Simulation summary

| compound | symmetry | functional | calculated Eg^dir (G0W0+SOC) [eV] | calculated G0W0+SOC direct–fundamental gap difference [eV] |
|---|---|---|---|---|
| InGaAs2 | I-42d | G0W0@r2SCAN (with r2SCAN's spin-orbit coupling added) | 0.64 | 0.00 |
| ZnGaPS | R3m | G0W0@r2SCAN (with r2SCAN's spin-orbit coupling added) | 3.13 | 0.15 |